{"compound": "Eu2Si", "space_group": "Pnma", "method": "r²SCAN", "plasma frequency [eV]": 0.71, "√⟨v_F²⟩ [×10⁵ m/s]": 1.60, "ρλ [×10⁻¹⁶ Ω m²]": 175, "ħω_p,min [eV]": 0.66, "highest plasma frequency ωp in any direction [eV]": 0.80, "ρ × λ (best axis) [×10⁻¹⁶ Ω m²]": 160}
{"compound": "WS2", "space_group": "P-6m2", "method": "r²SCAN+rVV10", "5d-projected electron count per W site in the occupied bands": 4.9, "normalized first moment of the occupied W 5d projected density of states about the VBM [eV]": -3.93, "3p-projected electron count per S site in the occupied bands": 4.3, "normalized first moment of the occupied S 3p projected density of states about the VBM [eV]": -4.17}
{"compound": "SrAu4GaAl8", "space_group": "P4mm", "method": "r²SCAN", "density of states at the Fermi energy [per eV per atom]": 0.30}
{"compound": "Fe2NiCu", "space_group": "P4mm", "method": "r²SCAN", "density of states at the Fermi energy [per eV per atom]": 0.67}
{"compound": "Cu2ZnB2O6", "space_group": "P21/c", "method": "r²SCAN shifted to the HSE06 gap", "refractive index at 589 nm for light polarized at 28° to a": 1.69, "principal refractive index at 589 nm (axis inclined 34° to c)": 1.93, "refractive index nb at 589 nm": 1.97}
{"compound": "LiBiNiF6", "space_group": "P42nm", "method": "r²SCAN+U", "electron effective mass m* [m₀]": 10.00}
{"compound": "Hf2FeGa", "space_group": "P4/mmm", "method": "r²SCAN", "remark": "metallic, and in good metals electrons carry most of the heat", "Pugh's ratio B/G": 2.35, "speed of longitudinal sound waves [km/s]": 4.23, "vt [km/s]": 2.21, "average sound speed v_avg [km/s]": 2.47, "Debye temp. [K]": 285, "minimum lattice thermal conductivity [W/(m·K)]": 0.72}
{"compound": "LiMnTiF6", "space_group": "P321", "method": "r²SCAN+U", "VBM offset between the two spin channels [eV]": 1.48, "opposite-spin CBM relative to the overall CBM [eV]": 0.66}